DFT results

r2SCAN run on Bi1 O2 Tl1 (space group #144) finished: total magnetic moment per atom = 0.00 μ_B/atom
r2SCAN run on As2 Mn1 Ni1 (space group #164) finished: largest local moment = 3.52 Bohr magnetons, J_s = 0.00 T, magnitude of the spin polarization at the Fermi level = 0.0 %, min(E_non-FM) − E_FM = -76 meV per magnetic atom
r2SCAN run on YbCuSb (space group P63/mmc) finished: bulk elastic modulus = 63 GPa
r2SCAN run on Ag1 Ba1 Si1 (space group #194) finished: mass per unit volume = 5.40 g/cm³, cohesive energy per atom = 3.52 eV atom⁻¹, DOS at the Fermi level = 0.751 per eV per atom